Simulation summary

* ordered In0.5GaAl0.5O3 (R-3), -0.75% (0001) biaxial strain: r2SCAN ε_s 13
* Ag2CdS4Ti (I-4): HSE06 theoretical E_g^dir 2.530 eV